{"formula": "gaseous CHFBr2", "case": "name: dibromofluoromethane", "xc": "binary-encounter-Bethe (BEB) theory on G0W0 levels//ωB97X-D3(BJ)", "remark": "not checked against measurements", "total electron-impact ionization cross section at 100 eV [Å²]": 10.9, "total electron-impact ionization cross section at 200 eV [Å²]": 8.57, "total electron-impact ionization cross section at 500 eV [Å²]": 5.02, "total electron-impact ionization cross section at 1000 eV [Å²]": 3.04}
{"formula": "gaseous MoOCl4", "case": "name: tetrachlorooxomolybdenum", "xc": "binary-encounter-Bethe (BEB) theory on G0W0 levels//ωB97X-D3(BJ)", "remark": "not checked against measurements", "total electron-impact ionization cross section at 100 eV [Å²]": 18.6, "total electron-impact ionization cross section at 200 eV [Å²]": 14.7, "total electron-impact ionization cross section at 500 eV [Å²]": 8.57, "total electron-impact ionization cross section at 1000 eV [Å²]": 5.18}